ordered Sn₀.₁₂₅Ge₀.₈₇₅ [Cm], at 1 GPa by PBE → atomic volume 25 A^3/atom
ScBN₂ [P6̄m2] by rev-vdW-DF2 → enthalpy of formation -0.1 eV per atom
NbWAl₆ [P4/mmm], at 16 GPa by optB86b-vdW → atomic volume 14 A^3/atom
TiMoS2Se2 [P3m1] by LDA → atomic volume 19 A^3/atom
Zr₃Mo₂CrN₆ [P3m1] by HSE06 (remark: not the ground state) → maximum site-projected spin moment 2.325 μ_B
ScZr₂C₃ [I4/mmm], +3% biaxial strain in the (110) plane by LDA → a 3.292 Å, unit-cell parameter c 14.25 Å, crystal density 5.668 g/cm^3, mean nearest-neighbour (NN) spacing 2.278 Å, shortest Zr–X distance (X in the first shell) 2.278 Å, maximum first-shell Zr–neighbour separation r_max 2.377 Å
ordered Mg₀.₅Zn₀.₅Se [Cmmm] by HSE06 → computed band gap E_g 2.8 eV
LiCaP [P-62m] by HSE06@PBE → computed direct gap E_g,dir 2.325 eV
YSc₂Ga₂N₅ [R3̄m] by PET-OMat-S (machine-learned potential) (remark: without LO-TO splitting) → highest phonon wavenumber at q = 0 (without LO–TO splitting) 639 1/cm
SnBiSbTe₄, two-dimensional crystal by HSE06@PBE → computed band gap E_g 0.9 eV
NiAs-type AlAs [P63/mmc] by PET-OMAD-S (machine-learned potential) → E − E_ZB 169.2 meV atom⁻¹
ordered Ge₀.₁₂₅Sn₀.₈₇₅ [P4̄3m], +0.8% uniaxial strain along [110] by PBEsol+D3(BJ) → computed band gap E_g 0.0 eV
rhombohedral elemental bismuth by PBEsol → lowest optical phonon frequency at Γ (imaginary shown as negative) 66.80 1/cm
AgAlAs₂P₂ [C2], at 1 GPa by PBEsol (remark: without LO-TO splitting) → highest phonon wavenumber at q = 0 (without LO–TO splitting) 402 1/cm
Co₇Pd₃ [P3m1], +0.5% uniaxial strain along [1-100] by PBE → net spin moment 1.3 μ_B/atom
WMo3S8 [Pmm2], +1% biaxial strain in the (010) plane by rSCAN → computed direct gap E_g,dir 1.417 eV
Na3Li3Bi2 [P3m1], on the lattice of Na3Li3Sb2 by HSE06@PBE → computed direct gap E_g,dir 0.756 eV
LaGdH₆ [R3̄m] by PET-OMat-S (machine-learned potential) → C44 30.06 GPa
GaBNP [P3m1] by PET-OMat-S (machine-learned potential) (remark: without LO-TO splitting) → highest phonon wavenumber at q = 0 (without LO–TO splitting) 872 1/cm
ordered Mg₀.₅Hg₀.₂₅Zn₀.₂₅O [P4mm], +3.6% shear strain between [110] and [001] by PET-MAD-S 1.6 (machine-learned potential) → ΔE vs. the undeformed cell 1.912 meV atom⁻¹, shear stress 1.476 GPa
ZrAs2 [Pnma], +1.5% biaxial strain in the (100) plane by PBE → maximum first-shell As–neighbour separation r_max 3.044 Å, ε_⊥ (normal to the (100) plane) -1.013 %
K₂ZnF₂Cl₂ [I4/mmm] by PET-MAD-S 1.6 (machine-learned potential) → enthalpy of formation -2.3 eV per atom
MnAu [Pm3̄m], +0.5% uniaxial strain along [001] by LDA → atomic volume 15 A^3/atom
ordered Sc₀.₅Al₀.₅N [P4/mmm], +1.6% biaxial strain in the (100) plane by GW (G0W0@PBEsol) → computed band gap E_g 1.7 eV